Calculated properties

Within PBE0-D3(BJ)//ωB97X-D3(BJ), the ionizing electron–Co(SiCl3)(CO)4 collision producing Co(CO)4 + SiCl3⁺ + 2e in the gas phase (remark: not checked against measurements; the double hybrid and the other functionals disagree) is found to have a reaction threshold energy from thermochemistry at 0 K of 10.40 eV.
Within RPBE//rev-vdW-DF2, BHOCH(CH2N(CH3)2)(CH3)/Ni(111) (remark: the same calculation in rev-vdW-DF2 missed its lab check) is found to have a formation energy relative to BH3(g), H2O(g), CH4(g), NH3(g) and H2(g) of 4.09 eV.
An O atom (bonded to 3 In; 3.09 Å from the defect) at an O vacancy holding two H (charge +2; as one H on metal and a hydroxyl; the missing O was bonded to 3 In and 1 Zn; nearest metals Zn at 1.9 Å, In at 2.1 Å, In at 2.2 Å, In at 2.4 Å and In at 3.6 Å) in amorphous In-Ga-Zn oxide (In:Ga:Zn = 4:1:1) was studied in HSE06 on r2SCAN geometries (remark: such values missed their lab check; a learned potential made the glass), where its NQCC C_Q for ¹⁷O equals 5.23 MHz.
gaseous SiF2(NMe2)⁻ (singlet, anion of: (dimethylamido)difluorosilicon) was studied in ωB97X-D3(BJ), where its Si partial atomic charge (Hirshfeld) equals -0.03 e, its Hirshfeld charge on each F atom equals -0.31 e and its Hirshfeld charge on the NMe2 ligand equals -0.36 e.